Crystal, Symmetry, Case, Functional, Remark, Work function [eV]
CoNi2Al2, -, "slab cut parallel to the (001) plane, ca. 7 Å thick, in the ordered crystal's own setting, outermost Ni sites occupied by Ag", r²SCAN, -, 4.4
Ni3Sb2As2, "P21/c, No. 14", "(010) face, 6.4 Å thin film", GGA-PBEsol, -, 4.8
AgSnBi, "I4mm, No. 107", "(100) face, 5.0 Å thin film", HSE, -, 3.8
TiNb2C, "P63/mmc, No. 194", "(10-10) face, 5.3 Å thin film", HSE, doubtful, 3.6
MgRuGa, -, "slab cut parallel to the (110) plane, approximately 14 Å thick, with Al on the outermost Ga sites", HISS, -, 4.3
Mg4PtPdGe2, -, "(11-20) film, about 9 Å thick, with Hg for the outermost Mg", HSE, -, 4.4
Mg2RuIn, "P63/mmc, No. 194", "(0001) face, 4.2 Å thin film", rMS-RPBEl, -, 3.2
Au2AgZn, -, "slab cut parallel to the (110) plane, approximately 10 Å thick, with Cd on the outermost Ag sites", r²SCAN, -, 4.4
FePtPdNi, R3m, "(11-20) surface, 8.0 Å film", r²SCAN, -, 4.6
TaCo5Al4, "P4/mmm, No. 123", "(101) face, 8.2 Å thin film", PBEsol+SOC, doubtful, 4.2
FeCo4, -, "slab cut parallel to the (0001) plane, roughly 8 Å in thickness, a {111} face of the cubic parent, outermost cobalt substituted with nickel", vdW-DF2, -, 4.9
CoAu5, -, "slab cut parallel to the (101) plane, roughly 11 Å in thickness, a {331} face of the cubic parent, outermost gold substituted with zinc", HSE12, doubtful, 4.4
MgAg3Ga3, -, "slab cut parallel to the (10-11) plane, ca. 13 Å thick, in the ordered crystal's own setting, outermost Ag sites occupied by Zn", SOGGA, -, 4.2
Ti3VCo4, P4/mmm, "(110) surface, 10.4 Å film", GGA-PBEsol, -, 4.2
Nb4SiBi2, "I4/mcm, No. 140", "(101) face, 11.1 Å thin film", HSE, -, 3.9
SrNi2Si2N, "I4/mmm, No. 139", "(100) face, 7.6 Å thin film", GGA-PBEsol, -, 3.6
RhNi, "I41/amd, No. 141", "(100) face, 3.6 Å thin film", HSEsol, doubtful, 4.6
ordered CrW0.5Mo0.5N2, "P-6m2, No. 187", "(11-20) face, 5.6 Å thin film", r²SCAN, "doubtful: the cells may be in different spin or electronic states, so their differences needn't come from the stated change", 4.3
PdAuAgIn, I-4m2, "(100) surface, 4.2 Å film", r²SCAN, -, 4.4
Fe2IrRh6, "C2/m, No. 12", "(001) face, 12.9 Å thin film", r²SCAN, -, 5.0
V4Cr, R-3m, "(10-11) surface, 3.4 Å film", r²SCAN, -, 3.7
VO2 (vanadium dioxide), -, "slab cut parallel to the (110) plane, thickness t ≈ 13 Å", GGA-PBEsol, -, 5.4
PdNi3GeSi, P3m1, "(11-20) surface, 7.9 Å film", vdW-DF-cx, -, 5.0
Rh3Sn, "Pm-3m, No. 221", "(111) face, 11.3 Å thin film", SCAN+rVV10, -, 4.8
LaYRuCu, "F-43m, No. 216", "(110) face, 4.9 Å thin film", HSEsol+SOC, -, 2.7
Ba9In4, "I4/m, No. 87", "(101) face, 16.2 Å thin film", r²SCAN, -, 2.2
ordered Hf0.25Zr0.5Ti0.25N, "C2/m, No. 12", "(010) face, 4.7 Å thin film", GGA-PBEsol, -, 3.3
CrRh5, P-62m, "(10-10) surface, 8.0 Å film", optB88-vdW, -, 4.5
ZrTiNbN3, "C2/c, No. 15", "(010) face, 14.0 Å thin film", GGA-PBEsol, -, 3.1
NbP2 (niobium diphosphide), "C2/m, No. 12", "(110) face, 12.0 Å thin film", r²SCAN, -, 5.1
MgNiIn, "Pnma, No. 62", "(100) face, 8.5 Å thin film", r²SCAN, -, 4.2
BaCa3Pd, -, "slab cut parallel to the (10-10) plane, ca. 14 Å thick, in the ordered crystal's own setting, outermost Ba sites occupied by Eu", r²SCAN, -, 2.7